First-principles data

- the reaction Ru(EtCp)2* → Ru(cyclo[C(CHCH3)CHCHCHCH])(EtCp)* + H* on Ru(10-11): harmonic transition-state theory on r2SCAN+rVV10//rev-vdW-DF2 (remark: the same calculation in rev-vdW-DF2 missed its lab check on barriers; an adsorbate's ring lies on the surface, and has nearly left its metal) log10 of the backward rate constant in s⁻¹ (300 °C, per site at unit coverages) -17.4